r2SCAN+rVV10//rev-vdW-DF2 gives CH3CH(CH2)OH adsorbed on Ru(0001) (remark: the same calculation in rev-vdW-DF2 missed its lab check) a formation energy relative to CH$_{4}$(g), H$_{2}$O(g) and H$_{2}$(g) of 1.63 eV.
DFT-HSE06 predicts that La$_{4}$Al$_{5}$Br$_{2}$ in Cmmm (crystal structure from r2SCAN, cell edges c, a, b in order of increasing length) has a G/A (ballistic) across (111) of 0.173 ×10¹⁵ S/m².
HSE06 on r2SCAN geometries predicts that a Zn atom (bonded to 4 O at 1.87 to 2.02 Å) in a-InGaZnO$_{4}$ at a low density of 5.24 g/cm³ (defect-free, melt-quenched sample 3) (remark: such values missed their lab check; a learned potential made the glass) has a ⁶⁷Zn quadrupolar coupling constant C_Q of 30.4 MHz.
DFT (LDA) predicts that rock salt Al0.67Sc0.33N with Y on 2.08% of the cation sites (stress-free, one quasi-random Al31Sc16YN48 cell) (remark: not checked against measurements) has an a-axis lattice parameter of 4.198 angstrom.
r2SCAN-D4//PBE0-D3(BJ) gives the gas-phase reaction SiCl2(OiPr)2 → SiCl(OiPr)2 + Cl a reaction enthalpy for bond cleavage at 298 K of 473.5 kJ mol⁻¹.
harmonic transition-state theory on rev-vdW-DF2 gives the surface reaction COH_ads → OH_ads + C$_{ads}$ at the Al-terminated (110) surface of Al$_{3}$Ti (remark: this method missed its lab check on barriers) a base-10 logarithm of the forward reaction rate constant in s⁻¹ at 200 °C of 8.8, a base-10 logarithm of the forward reaction rate constant in s⁻¹ at 300 °C of 9.4 and a base-10 logarithm of the forward reaction rate constant in s⁻¹ at 400 °C of 9.9.
r2SCAN ΔSCF predicts that the As$_{Si}$-S$_{Si}$ complex in silicon (charge +1, atom: Si with 1 S at 2.27 Å and 3 Si at 2.33 to 2.37 Å, 2.3 Å from the defect) (remark: such values missed their lab check; one k-point can split like atoms by about 0.3 eV; the frozen core may make Si's shifts 10 to 20% too large) has a binding-energy shift of the Si 2p photoemission peak from its position in the defect-free material of 1.18 eV, an initial-state component of the silicon 2p XPS chemical shift, referenced to the defect-free host of 1.16 eV and a final-state contribution to the Si 2p core-level shift relative to the perfect crystal of 0.02 eV.
HSE06 on r2SCAN geometries gives copper interstitial migration in ditantalum nitride in P-31m (remark: not checked against measurements; a hybrid on so coarse a k-mesh is unreliable in a metal) an in-plane migration barrier, (001) plane of 1.83 eV.